alpha-Al2O3 (R-3c), N on O's site next to Y on Al's site, charge 0, spin 1/2, about C1 symmetry, nucleus: O with 3 Al at 1.81 to 1.96 Å and 1 Y at 2.06 Å, 4.22 Å from the atom with the most spin by hybrid DFT (HSE06) → isotropic ¹⁷O hyperfine constant A_iso -4.08 MHz, ¹⁷O anisotropic HFCC A_aniso (A∥ = A_iso + 2A_aniso) -2.47 MHz, electric quadrupole interaction constant eQV_zz/h of O-17 3.03 MHz, asymmetry parameter η 0.76, ∫(ρ↑ − ρ↓) dV over the atom's Voronoi cell 0.013 electrons, spin-up minus spin-down s occupation in the atom's PAW sphere 0.001 electrons
reactant complex of the gas-phase ligand exchange MoO2I2 + Al(N(CH3)2)3 → MoO2(N(CH3)2)I + Al(N(CH3)2)2I, in the singlet electronic state by ωB97X-D3(BJ) → Al-I internuclear distance for the bond formed in going from reactants to products 4.90 angstrom, Mayer bond order (MBO) of the Al–I bond created during the reaction 0.00
quartz (silicon(IV) oxide) (No. 154), Cu–Zr defect pair (Cu_i–Zr_Si), charge 0, spin 1/2, about C1 symmetry, nucleus: Cu with 3 O at 2.13 to 2.44 Å and 1 Zr at 2.61 Å, part of the defect and with the most spin by hybrid DFT (HSE06) (remark: transition-metal guests' couplings missed their lab check; this charge is never the stable one; much of the isotropic part may be the PAW potential's error; the orbital term is left out, and may be large) → ⁶³Cu A-tensor eigenvalue with the smallest absolute value 4016 MHz, ⁶³Cu principal hyperfine coupling constant (intermediate in magnitude) 4022 MHz, largest-magnitude principal value of the ⁶³Cu hyperfine tensor 4102 MHz, core spin-polarization contribution to A_iso(⁶³Cu) 26.4 MHz
monoclinic hafnium dioxide, Sc–S defect pair (Sc_Hf–S_O), ground-state configuration in each charge state by DFT (r2SCAN) (remark: not checked against measurements) → trace of the relaxation volume tensor for q = +3, EF at the VBM 4.6 Å3, defect relaxation volume in charge state +3 at EF = E_CBM 7.2 Å3, sensitivity of the defect formation energy to biaxial tensile strain in the (001) plane, charge state +3, electron chemical potential at the VBM -223 meV/%, strain coefficient of the formation energy for uniaxial stress along [100], tension positive, charge state q = +3, EF = VBM 18 meV/%
decomposition of surface-bound PtF6 to surface-bound PtF5 and F on Si-terminated PtSi(011) (b < a < c) bearing an H precoverage of 2.5 per nm², lateral cell area: 1.58 nm² by r²SCAN+rVV10//rev-vdW-DF2 (remark: the same calculation in rev-vdW-DF2 missed its lab check on clean surfaces' barriers; any barrier to entering the layer is left out; further bonds break past the saddle) → ETS relative to the gas-phase reactant -7.22 eV
OsHfGe (No. 189) by r²SCAN with spin–orbit coupling (remark: not checked against measurements; the lattice has imaginary phonons at 295 K in one or more functionals) → ρλ along the a axis at constant λ 41.3 ×10⁻¹⁶ Ω m², ρ₀λ product along c (constant mean free path approximation) 7.30 ×10⁻¹⁶ Ω m², (ρ₀λ)_avg, average over transport directions, constant mean free path 16.2 ×10⁻¹⁶ Ω m²
SiH3CH3* on the Si-terminated hexagonal MoSi2(10-11) surface by rev-vdW-DF2 (remark: this method missed its lab check on binding energies) → adsorption Gibbs free energy ΔG_ads(T, p) at T = 200 °C and p = 10 Pa, harmonic approximation 0.71 eV, adsorption Gibbs free energy ΔG_ads(T, p) at T = 300 °C and p = 10 Pa, harmonic approximation 0.92 eV, adsorption Gibbs free energy ΔG_ads(T, p) at T = 400 °C and p = 10 Pa, harmonic approximation 1.12 eV
Al(N(CH3)2)(acac) adsorbed on Al/Cu-terminated θ-CuAl2(101), acac: acetylacetonate by rev-vdW-DF2 → net Bader charge of the adsorbate -0.95 e, work-function difference between the surface with and without the adsorbate, one adsorbate per 1.88 nm² -0.43 eV, highest unscaled harmonic adsorbate frequency ω_max 3049 cm^-1
wurtzite gallium mononitride, Li–Li defect pair (Li_i–Li_Ga), charge 0, spin 1/2, about Cs symmetry, nucleus: N with 4 Ga at 1.93 to 1.95 Å, 2.98 Å from the atom with the most spin, mean of 2 alike by r²SCAN on HSE06 geometries (remark: in a test radical the isotropic part was over 25% off the all-electron value) → ¹⁴N isotropic hyperfine coupling constant 4.32 MHz, ¹⁴N anisotropic hyperfine constant b (A∥ = a + 2b) 3.34 MHz
an interstitial N2 molecule in amorphous InGaZnO4 of low density (5.53 g/cm³), mean over sites beside voids by DD-PBE0 + transition-state theory with r²SCAN prefactors (remark: a learned potential made the glass; not checked against measurements; a lower hop is often missed; one hop doesn't show how mobile it is) → log10 of the lowest-energy-barrier N2 hop rate per second at 100 °C (charge 0) -13.9, log10 of the lowest-energy-barrier N2 hop rate per second at 250 °C (charge 0) -6.7, log10 of the lowest-energy-barrier N2 hop rate per second at 400 °C (charge 0) -2.8
cubic diamond (carbon), N–Mg defect pair (N_C–Mg_C), charge 0, spin 1/2, about Cs symmetry, nucleus: C with 4 C at 1.52 to 1.55 Å, 2.3 Å from the atom with the most spin, mean of 2 alike by r²SCAN on HSE06 geometries → ∫(ρ↑ − ρ↓) dV over the atom's Voronoi cell 0.039 electrons
Si0.5Ge0.5(100) (2×1), H-capped on every dimer atom, with 1.6 nm⁻² of the H exchanged for F, recoil ejection of SiF from the surface, SiF kicked as a whole normal to and out of the surface, 1 Si-Si and 2 Si-Ge bonds to the surface, Si lying 1.55 Å below the top atom, 1.22 nm² lateral cell, 0 K by DFT (r2SCAN) (remark: on a coarse k-mesh that may miss the band edges) → computed bandgap (Eg) of the slab model before recoil momentum is imparted 1.62 eV
a-InGaZnO (In:Ga:Zn = 2:3:1), In atom (with a share of the trapped electrons; neighbours O at 2.18, 2.18 and 2.45 Å; nearest metal Zn at 2.77 Å; 3.02 Å from the defect) at interstitial H (charge -1; as a hydroxyl; nearest metals Zn at 2.3 Å, Ga at 2.5 Å, In at 2.7 Å, In at 3.0 Å and Ga at 3.1 Å) by LAK on r²SCAN geometries (remark: such values missed their lab check, which had only other elements; a learned potential made the glass; it may ionize in a larger cell; metals trap two of the electrons, and in HSE06 such forms are almost never as stable as charge +1; includes a lasting rearrangement of the glass) → ¹¹⁵In quadrupolar coupling constant C_Q 281 MHz, electric field gradient asymmetry parameter 0.67
amorphous ternary oxide containing indium and zinc in a mole ratio of 5 to 1, 13 O atoms (those within 4 Å of the defect) at an O vacancy holding one H (charge -1; as H on metal; the missing O was bonded to 3 In; nearest metals In at 1.8 Å, In at 2.1 Å, In at 2.4 Å, In at 3.4 Å and In at 3.6 Å) by DFT (r2SCAN) (remark: not checked against measurements; a learned potential made the glass; it may ionize in a larger cell; metals trap two of the electrons, and in HSE06 such forms are almost never as stable as charge +1; without the cell's charged background, about 0.2 eV higher per unit of positive charge) → average initial-state O 1s core-level binding energy shift relative to the same atoms in the defect-free structure -0.04 eV
the reaction H2O* → OH* + H* on Ru(0001) precovered with 1.9 (Cp) per nm², 1.59 nm² cell by RPBE//rev-vdW-DF2 → Ea from the adsorbed reactant 0.72 eV, activation barrier for the back reaction starting from separately adsorbed products 1.06 eV
amorphous ternary oxide containing gallium and zinc in a mole ratio of 5 to 1, O atom (of a hydroxyl; neighbours Ga at 1.87 Å (which has 5 O), Ga at 1.94 Å (5 O); H at 0.994 Å; 0.99 Å from the defect) at interstitial H (charge +1; as a hydroxyl; nearest metals Ga at 2.4 Å, Ga at 2.4 Å, Ga at 2.6 Å, Zn at 2.7 Å and Zn at 3.1 Å) by r²SCAN with half a core hole (remark: such values missed their lab check; a learned potential made the glass) → change in oxygen K-edge X-ray absorption onset energy from that of the same atom without the defect 1.88 eV, O K-edge NEXAFS centroid shift referenced to the same atom without the defect 2.18 eV